At the r2SCAN level, the (10-10) surface of WCo4Al (P-3m1) (12.0 Å film) shows a work function of 4.48 eV.
According to LDA, a (110)-oriented Ge₂Ir surface (Fm3̄m, cubic) (thickness t = 16.7 Å) has a work function of 4.93 eV.
At the PBEsol level, a (112̄0)-oriented CaNiSi₂ surface (P6₃/mmc, hexagonal) (thickness t = 7.7 Å) shows a work function of 4.01 eV.
According to r2SCAN+SOC, a (100)-oriented PdSi₂Zr₂ surface (Immm, orthorhombic) (thickness t = 7.6 Å) has a work function of 3.85 eV.
According to MS0, a thin (010)-oriented layer of AgIn₅ (t ≈ 13 Å, outermost In atoms replaced with Pb) has a work function of 3.69 eV.
At the PBEsol level, a (001)-oriented Ag₂ScZn surface (Cmcm, orthorhombic) (thickness t = 9.2 Å) shows a work function of 4.25 eV.
At the r2SCAN level, the (100) surface of Hf2B3 (Cmcm) (6.9 Å film) shows a work function of 4.59 eV.
At the HSE06 level, a (100) film of W3MoC4 (about 7 Å thick ({11-20} on the underlying hexagonal axes), with Nb for the outermost Mo) shows a work function of 4.35 eV.
According to vdW-DF2, a (101̄0)-oriented Rh₂SrZn surface (R3̄m, rhombohedral) (thickness t = 7.6 Å) has a work function of 3.46 eV.
According to r2SCAN, a thin (100)-oriented layer of Ag₂CuMg (t_film ≈ 10 Å, surface ∥ parent {110}_tet, Pd replacing the outermost Ag) has a work function of 4.11 eV.
At the AM05 level, a (100)-oriented SScZr surface (P4/nmm, tetragonal) (thickness t = 5.4 Å) shows a work function of 2.86 eV.
According to MS-PBEl, a (001)-oriented Ni₃Si₄ surface (C2/m, monoclinic) (thickness t = 9.0 Å) has a work function of 4.31 eV.
According to r2SCAN, a (101̄0)-oriented AsCrPd surface (P6̄2m, hexagonal) (thickness t = 11.2 Å) has a work function of 4.66 eV.
At the HSE06 level, a (001)-oriented Cu₅Pt₄ surface (I4/mmm, tetragonal) (thickness t = 5.7 Å) shows a work function of 5.23 eV.
At the LDA level, a (100)-oriented AlInSr₆ surface (I4/mmm, tetragonal) (thickness t = 5.7 Å) shows a work function of 1.75 eV.
At the r2SCAN+SOC level, a (100)-oriented Mo₄NbW surface (Cmm2, orthorhombic) (thickness t = 9.5 Å) shows a work function of 4.01 eV.
At the vdW-DF level, a (110)-oriented Co₂GaIr surface (F4̄3m, cubic) (thickness t = 6.2 Å) shows a work function of 4.76 eV.
According to HSE06, the (110) surface of VCu2 (I4/mmm) (8.8 Å film) has a work function of 4.13 eV.
According to v2-sregTM, a (0001)-oriented Mo₅Ta₂ surface (R3̄m, rhombohedral) (thickness t = 19.3 Å) has a work function of 4.03 eV.
At the r2SCAN+D3(BJ) level, a (101)-oriented CaCu₄Zn₄ surface (I4/m, tetragonal) (thickness t = 15.1 Å) shows a work function of 4.23 eV.
According to r2SCAN, the (100) surface of TaAlB (Cmcm) (4.9 Å film) has a work function of 4.69 eV.
According to optB88-vdW, a (112̄0)-oriented HfN₂Ti surface (R3̄m, rhombohedral) (thickness t = 4.6 Å) has a work function of 3.65 eV.
According to r2SCAN, a (100)-oriented AgAlCu surface (I4mm, tetragonal) (thickness t = 6.3 Å) has a work function of 3.96 eV.
According to PBEsol, the (11-20) surface of HfTiPd4Al2 (P-6m2) (6.3 Å film) has a work function of 4.55 eV.